Simulation summary

tetragonal BaLa2In3 (P4/mmm, no. 123); r2SCAN; ρλ figure of merit along the worst transport axis 50.9 ×10⁻¹⁶ Ω m²
monoclinic C6H4Ag2N4 (P21/c, no. 14); r2SCAN+rVV10; C46 9.6 GPa